Calculations on AlN (hexagonal, P63mc) with 2.78% Bi occupancy on the N site (1.3×10²¹ cm⁻³) (regularly spaced neutral dopants, constrained to the pristine r2SCAN cell, no SO coupling) with TASK on r2SCAN geometries (remark: not checked against measurements) yield a calculated average energy of the dopant-induced band in the gap above Ev of 2.06 eV, a calculated E_min − E_VBM for the impurity band in the gap of 1.81 eV, a calculated upper edge of the in-gap impurity band relative to the VBM of 2.46 eV, an in-gap impurity band filling of 100 %, a Bi-projected weight of the in-gap impurity band of 46 % and a weight of the in-gap impurity band on the neighbors of Bi of 13 %.
Calculations on AlSb (space group F-43m) doped with 2.7×10²⁰ cm⁻³ Sn occupying 1.56% of the Al sublattice (periodically arranged neutral impurities, cell dimensions from r2SCAN+rVV10 for the undoped crystal, no spin-orbit interaction) with DFT-r2SCAN (remark: not checked against measurements) yield a calculated average energy of the dopant-induced band in the gap above Ev of 1.39 eV, a calculated E_min − E_VBM for the impurity band in the gap of 1.12 eV, a calculated upper edge of the in-gap impurity band relative to the VBM of 1.47 eV, an in-gap impurity band filling of 49 %, a Sn-projected weight of the in-gap impurity band of 20 % and a weight of the in-gap impurity band on the neighbors of Sn of 44 %.
With DFT-r2SCAN, we obtain for 3C-SiC:S (F-43m, [S] = 3.0×10²¹ cm⁻³, 6.25% of Si sites) (periodic doping, neutral charge state, lattice vectors held at pristine r2SCAN values, 3m symmetry at the dopant, SOC off) (remark: not checked against measurements; another form is close in energy, and other methods may prefer it) a calculated average energy of the dopant-induced band in the gap above Ev of 1.33 eV, a calculated E_min − E_VBM for the impurity band in the gap of 0.93 eV, a calculated upper edge of the in-gap impurity band relative to the VBM of 1.49 eV, an in-gap impurity band filling of 100 %, a S-projected weight of the in-gap impurity band of 24 % and a weight of the in-gap impurity band on the neighbors of S of 39 %.
With HSE06 on r2SCAN+rVV10 geometries, we obtain for 2H-MoTe2 (P63/mmc) with 6.25% of the Te atoms replaced by Sb (1.6×10²¹ cm⁻³) (layered crystal in bulk form, neutral dopant superlattice, r2SCAN+rVV10 cell parameters of the undoped host, SOC excluded) (remark: not checked against measurements; its carriers are neither clearly free nor bound; the valence band edge is ill-defined) a calculated average energy of the dopant-induced band in the gap above Ev of 0.10 eV, a calculated E_min − E_VBM for the impurity band in the gap of -0.03 eV, a calculated upper edge of the in-gap impurity band relative to the VBM of 0.41 eV, an in-gap impurity band filling of 50 %, a Sb-projected weight of the in-gap impurity band of 16 % and a weight of the in-gap impurity band on the neighbors of Sb of 31 %.
With LAK on r2SCAN geometries, we obtain for ZnO (hexagonal, P63mc) with 2.78% As occupancy on the Zn site (1.2×10²¹ cm⁻³) (dopants neutral and periodically arranged, cell fixed at undoped r2SCAN, Wyckoff site symmetry m, no SOC) (remark: not checked against measurements; another form is close in energy, and other methods may prefer it) a calculated average energy of the dopant-induced band in the gap above Ev of 0.38 eV, a calculated E_min − E_VBM for the impurity band in the gap of 0.17 eV, a calculated upper edge of the in-gap impurity band relative to the VBM of 0.47 eV, an in-gap impurity band filling of 100 %, an As-projected weight of the in-gap impurity band of 12 % and a weight of the in-gap impurity band on the neighbors of As of 63 %.
Calculations on Ge-doped 2H-WSe2 (P63/mmc) with 2.08% of Se sites substituted (6.7×10²⁰ cm⁻³) (layered crystal in bulk form, neutral dopant superlattice, r2SCAN+rVV10 cell parameters of the undoped host, SOC excluded) with LAK on r2SCAN+rVV10 geometries (remark: not checked against measurements; the valence band edge is ill-defined) yield a calculated average energy of the dopant-induced band in the gap above Ev of 0.43 eV, a calculated E_min − E_VBM for the impurity band in the gap of 0.37 eV, a calculated upper edge of the in-gap impurity band relative to the VBM of 0.55 eV, an in-gap impurity band filling of 0.0 %, a Ge-projected weight of the in-gap impurity band of 31 % and a weight of the in-gap impurity band on the neighbors of Ge of 24 %.